Computed values

Formula & Case & Method & Atomic-sphere magnetic moment of the SiCl group at t = 115.71 fs [μB] & Atomic-sphere magnetic moment of the SiCl group at t = 150.91 fs [μB] \\
\hline
hydrogen-terminated silicon (100)-(2×1) with singly capped dimer atoms and 1.7 × 10¹⁴ cm⁻² of chlorine in place of hydrogen & recoil ejection of SiCl from the surface, 1.18 nm² cell, 0 K, one simulation of a 10.16 eV kick along the outward normal to the whole SiCl unit, which is anchored by 3 Si-Si bonds and whose Si sits 1.95 Å below the top atom & r2SCAN molecular dynamics & 0.15 & 0.27 \\